First-principles data

crystal & symmetry & system & method & remark & heat of formation [eV per atom] & experiment \\
\hline
GeSiO4 & F222 & - & PBE & - & -2.18 & - \\
Hf2ZrSnO8 & Pm & - & LDA & - & -3.43 & - \\
In5P4As & R3m & - & PET-OMat-S (machine-learned potential) & - & -0.23 & - \\
K2TaNbO6 & P4/mmm & - & optB86b-vdW & doubtful: it includes the strain energy of another functional's geometry & -2.85 & - \\
CoO8I2 & R-3 & 2D form, 1-layer slab & rev-vdW-DF2 & - & -0.32 & - \\
fluorite-type PtSn2 & - & - & PBEsol & - & -0.49 & - \\
La4Te3SO4 & Cm & - & MACE-MPA-0 (machine-learned potential) & - & -2.56 & - \\
Rb2SiF6 & Fm-3m & - & SevenNet-l3i5 (machine-learned potential) & - & -3.19 & formation enthalpy = -2838 kJ/mol (single crystal, 298 K) \\